- rhodium monosilicide [Pnma, #62]: PBEsol on r2SCAN geometries formation energy -0.89 eV atom⁻¹; vs experiment: RhSi (P213): formation enthalpy -122.17 kJ/mol, or -0.63312 eV/atom